Calculated properties

r2SCAN on HSE06 geometries predicts that silicon replacing zirconium complexed with an oxygen interstitial (Si(Zr)–O(i)) in monoclinic zirconium oxide [P21/c] (charge +1, spin 1/2, about C1 symmetry, nucleus: Zr with 8 O at 2.04 to 2.71 Å, 2.71 Å from the atom with the most spin) (remark: the isotropic part is numerically unsure by about 3 MHz; the isotropic part lacks core polarization; in a test radical the isotropic part was over 25% off the all-electron value) has a ⁹¹Zr isotropic hyperfine coupling constant of 2.35 MHz.